Calculations on PtC2O4 in P21/c with PBEsol (remark: doubtful: a label or description may not fit the structure that was computed) yield a lattice constant a of 5.118 Å, a lattice constant b of 7.441 Å, a lattice constant c of 6.313 Å and a β of the conventional cell of 126.5 °.